[r²SCAN+rVV10] polar orthorhombic Hf0.5Zr0.5O2 (space group 29) with a cation-site Ce fraction of 6.25%, biaxially strained (0%) (111) film, single Hf15Zr15Ce2O64 SQS, coherent polarization reversal, O-crossing path through Pbcm (cation planes traversed): volume per cation site (TS) = 33.41 Å³, computed band gap Eg (at the transition state) = 2.39 eV
[RPBE//rev-vdW-DF2] the reaction 4 TaSi2(s) + Ta((CH3)3CN)(N(CH3)2)3(g) → Si3N4(s) + 5 SiC(s) + 5 TaC(s) + 27/2 H2(g) (remark: this method missed its lab check, putting depositions too far uphill): electronic energy change of the reaction, ΔE = -2.10 eV, free energy of reaction, ΔGr, at 200 °C and a partial pressure of 1 bar for each gas = -11.34 eV, free energy of reaction, ΔGr, at 300 °C and a partial pressure of 1 bar for each gas = -12.65 eV, free energy of reaction, ΔGr, at 400 °C and a partial pressure of 1 bar for each gas = -13.98 eV
[harmonic transition-state theory on rev-vdW-DF2] reaction Al(Me-amd)(CH3)2* → Al(CH3)2* + Me-amd* on Al-terminated θ-CuAl2(001), Me-amd: N,N'-dimethylacetamidinate (remark: this method missed its lab check on barriers): decadic logarithm of the forward rate coefficient in s⁻¹ at 200 °C = 7.8, decadic logarithm of the forward rate coefficient in s⁻¹ at 300 °C = 8.9, decadic logarithm of the forward rate coefficient in s⁻¹ at 400 °C = 9.7, log10 of the reverse rate constant in s⁻¹ at 300 °C, per site at unit coverages = 10.7, log10 of the reaction probability per incident gas molecule at 300 °C = 0.0
[PBEsol] B and Y co-doped wurtzite AlN (12.5% and 12.5% of cation sites, respectively), σ = 0, single SQS configuration, Al36B6Y6N48 (remark: the same calculation in r2SCAN+rVV10 missed its lab check): kt² = 7.5 %
[PBEsol on r²SCAN+rVV10 geometries] substrate-free ZrO2 film 6 cation layers thick, cut parallel to the (-111) plane of the monoclinic P21/c crystal, bare, doped with 1 Ge for Zr per 44 Å² cell, dopants in the second cation layer (remark: the same calculation in r2SCAN+rVV10 missed its lab check): segregation energy from the film's middle (negative if favorable) = -0.042 eV per Ge
[HSE06 + Boltzmann transport with a constant relaxation time] ullmannite-type PdSbS (P213), crystal structure from r2SCAN (remark: the same calculation in r2SCAN missed its lab check on Hall coefficients for a constant mean free path; the mean Hall coefficient's sign depends on the scattering that is assumed): ordinary Hall coefficient R0 in the weak-field limit at 295 K (negative for electron-like carriers) = -9.66 ×10⁻¹⁰ m³/C
[r²SCAN + Landauer transport] Al at the Σ5 (210)[001] symmetric tilt grain boundary in fcc Ir, substitutional at Ir site, 1.21 solute atoms/nm² (remark: this method missed its lab check on pure metals' clean boundaries; may not be converged): excess specific resistance relative to the clean boundary = 0.116 fΩ m², Sharvin-corrected specific resistance = 0.572 fΩ m², 1 − T̄ (T̄ = mean electron transmission probability) = 54.0 %, Landauer–Büttiker conductance per unit area = 0.9441 ×10¹⁵ S/m²
[r²SCAN with HSE06 band edges] ceria (CeO2) (Fm-3m), interstitial Mo (remark: a lower state may be missing; an unsure finite-size correction; such peaks were too low in GaN): peak photon energy emitted if electron capture by the +4 charge state is radiative = 1.61 eV